Simulation summary

* Tl2CdCl4 [I4/mmm]: HSE06@PBE calculated smallest direct gap 3.985 eV